Computed values

According to G₀W₀@r2SCAN, Zr2TiN (space group Immm) (start: r²SCAN) has a lifetime of electrons at 2 eV by G0W0 of 4.0 fs, an inelastic mean free path of electrons at 2 eV by G0W0 of 1.3 nm, a lifetime of holes at 2 eV by G0W0 of 2.9 fs, an inelastic mean free path of holes at 2 eV by G0W0 of 0.8 nm and an inelastic mean free path of electrons at 5 eV by G0W0 of 0.4 nm.